When POF3 [P-3m1] is calculated with r2SCAN + spin-orbit coupling, the VB spin splitting is 0.00 meV, the spin-splitting parameter α of the valence band is 0.00 eV Å, the conduction-band spin splitting is 0.00 meV and the spin-splitting parameter α of the conduction band is 0.00 eV Å.
We ran r2SCAN + spin-orbit coupling on Rh2UO6 [P4_2/mnm, tetragonal] and found that its VB spin splitting is 0.00 meV, its spin-splitting parameter α of the valence band is 0.00 eV Å, its conduction-band spin splitting is 0.00 meV and its spin-splitting parameter α of the conduction band is 0.00 eV Å.
We ran r2SCAN + spin-orbit coupling on CH8N3O3P [P2_1, monoclinic] and found that its VB spin splitting is 0.00 meV and its conduction-band spin splitting is 0.00 meV.
When NaPbBr2Cl [Cmcm] is calculated with r2SCAN + spin-orbit coupling, the VB spin splitting is 0.00 meV, the spin-splitting parameter α of the valence band is 0.00 eV Å, the conduction-band spin splitting is 0.00 meV and the spin-splitting parameter α of the conduction band is 0.00 eV Å.
When Bi4MgO9 [P2/c, monoclinic] is calculated with r2SCAN + spin-orbit coupling, the VB spin splitting is 0.00 meV, the spin-splitting parameter α of the valence band is 0.00 eV Å, the conduction-band spin splitting is 0.00 meV and the spin-splitting parameter α of the conduction band is 0.00 eV Å.
When SrS2 [Immm, orthorhombic] is calculated with r2SCAN + spin-orbit coupling, the VB spin splitting is 0.00 meV, the spin-splitting parameter α of the valence band is 0.00 eV Å, the conduction-band spin splitting is 0.00 meV and the spin-splitting parameter α of the conduction band is 0.00 eV Å.
We ran r2SCAN + spin-orbit coupling on C12H19NO7 [P2_1, monoclinic] and found that its VB spin splitting is 2 meV and its conduction-band spin splitting is 0.00 meV.
We ran r2SCAN + spin-orbit coupling on Na2Se2 [P-62m, hexagonal] and found that its VB spin splitting is 0.00 meV and its conduction-band spin splitting is 0.00 meV.